With r2SCAN+rVV10, we obtain for a gain peak (mostly the O-H stretch of weakly hydrogen-bonded OH bonded to Hf and Si) in the infrared difference spectrum (after less before, reacting groups only, field normal to the surface, 20 cm-1 line width) of the step O-HfBr3* + NH3 → O-HfBr2(NH2)* + HBr (earlier: HfBr4 binds at O-H and loses Br as HBr) on α-cristobalite SiO2(101) with 4.9 single silanols per nm² (1.6 nm² cell) (remark: not checked against measurements; the product may have lower forms) an infrared intensity gained (per cell, as that of one line of the same height) of 14 km/mol.